* HgZnB4C16N16 (P-3m1): HSE06+D3 magnetic moment 0.00 μB per atom